hexagonal MoSTe [P6_3mc, hexagonal] by HSE06@PBE -> theoretical band gap 0.7 eV
tetragonal NiWNb2Mo4 [P4/mmm, tetragonal], 1:1 superlattice by r²SCAN (remark: doubtful: it includes the strain energy of another functional's geometry) -> formation energy 0.1 eV per atom
Ca2Mg2As2IBr [Pmm2], 2 + 2 superlattice by GGA-PBEsol -> formation energy -1.0 eV per atom
orthorhombic MgCdZn2S3Te [Pmm2, orthorhombic], 2:2 superlattice by PET-MAD-S 1.6+D3(BJ) (machine-learned potential) -> formation energy -1.0 eV per atom
monoclinic HfSTe [C2/m, monoclinic] by r2SCAN+D3(BJ) -> density 6.898 g/cm³, mean distance to the nearest neighbour 2.646 Å, lattice constant a 14.35 Å, lattice constant b 3.755 Å, lattice constant c 6.524 Å, β of the conventional cell 112.1 °
trigonal TiSnS2TeSe [P3m1, trigonal], 1:1 superlattice by DFT-LDA (remark: doubtful: it includes the strain energy of another functional's geometry) -> formation energy -0.8 eV per atom
Ga3AlN2SbP [Cm], 1 + 1 superlattice by DFT-LDA -> density of states within about 0.4 eV of the Fermi level 0.197 states/eV per atom
monoclinic NbMoNi6 [P2_1/m, monoclinic], 2:2 superlattice by SCAN -> volume 12 Å³ per atom
rhombohedral PbSiSn2 [R3m, rhombohedral] by PET-OMAD-S (machine-learned potential) -> shear modulus (Hill average) 14.54 GPa, Young's modulus (Hill average) 39.14 GPa, elastic constant C11 63.61 GPa, elastic constant C12 31.60 GPa, elastic constant C13 29.35 GPa, elastic constant C33 74.20 GPa
monoclinic PdIrCo4Pt2 [P2/m, monoclinic], 1:1 superlattice by GGA-PBEsol -> net magnetic moment 1.1 μB per atom
PtPdTe2Se2 [Pm] by optB88-vdW -> formation energy -0.3 eV per atom
orthorhombic Ti6AlInC2 [Pmma, orthorhombic], 2:2 superlattice by GGA-PBEsol -> mean distance from In to its 12 nearest neighbours 2.972 Å
tetragonal ZrNbCN [P4/nmm, tetragonal], 2:2 superlattice by GGA-PBE (remark: doubtful: it includes the strain energy of another functional's geometry) -> formation energy -1.2 eV per atom
NaLiSb2Se4 [P21/m], 2 + 2 superlattice by MACE-MPA-0 (machine-learned potential) -> formation energy -0.6 eV per atom
orthorhombic CsSnClIBr [Pmmm, orthorhombic], 2:2 superlattice by AM05 -> mean electron effective mass 0.96 electron masses
trigonal MoWB4 [P-3m1, trigonal], 4:4 superlattice by r²SCAN -> density of states within about 0.4 eV of the Fermi level 0.272 states/eV per atom
La2SbO2 [I4/mmm] by GGA-PBEsol -> volume 22 Å³ per atom
WMoSe4 [P-6m2] by PBE+D3(BJ) -> highest zone-centre vibration of the computed cell 348.6 cm⁻¹
monoclinic Pt2NiPdGe4 [Pm, monoclinic], 1:1 superlattice by SevenNet-l3i5 (machine-learned potential) -> volume 16 Å³ per atom
monoclinic LaYH2O4 [Pm, monoclinic], 1:1 superlattice by r²SCAN -> mean electron effective mass 0.59 electron masses
Mn2Fe2Pt2CoNi [Pm], 1 + 1 superlattice by MACE-MPA-0 (machine-learned potential) -> shear modulus (Hill average) 67.39 GPa, Young's modulus (Hill average) 174.1 GPa, Poisson's ratio (Hill average) 0.291, longitudinal speed of sound in a polycrystal 4.433 km/s, transverse speed of sound in a polycrystal 2.405 km/s, elastic Debye temperature 339.8 K
orthorhombic PtPdGe2 [Pmn2_1, orthorhombic] by DFT-LDA -> density of states within about 0.4 eV of the Fermi level 0.271 states/eV per atom
MoNi3 [Pmmn] by DFT-LDA -> density of states within about 0.4 eV of the Fermi level 0.774 states/eV per atom
Y2Te2Se, free-standing 2D crystal, bilayer, 0° twist, Te atop Y by PET-OMAD-S+D3(BJ) (machine-learned potential) -> binding energy of the two layers 0.580 J/m²
tetragonal Cs2SnPbCl6 [P4/mmm, tetragonal], 2:2 superlattice by GGA-PBEsol -> density 3.854 g/cm³, mean distance to the nearest neighbour 3.005 Å, lattice constant a 5.577 Å, lattice constant c 22.29 Å, mean distance from Sn to its 6 nearest neighbours 2.776 Å, mean distance from Pb to its 6 nearest neighbours 2.800 Å
InSe (indium monoselenide), free-standing 2D crystal, bilayer, 0° twist, Se at the hollow site by PBE+D4 -> binding energy of the two layers 0.305 J/m²
BiSbSe3, free-standing 2D crystal by PET-OMat-S+D3(BJ) (machine-learned potential) -> formation energy -0.3 eV per atom
MoSe2 (molybdenum diselenide), free-standing 2D crystal, 2L, θ = 180°, Se atop Mo by HSE06@PBE -> electron affinity 3.6 eV
TiSe2 (titanium diselenide), free-standing 2D crystal, parallel bilayer, Se-on-Se stacking by rev-vdW-DF2 -> theoretical band gap 0.0 eV
trigonal MnFeCo4Ni2 [P3m1, trigonal], 2:2 superlattice by GGA-PBEsol -> net magnetic moment 1.1 μB per atom
tetragonal Fe2CoRhN [P4/mmm, tetragonal], 1:1 superlattice by SevenNet-0 (machine-learned potential) -> volume 11 Å³ per atom
PbHgTe2, sheet by LDA (VWN) -> theoretical band gap 0.4 eV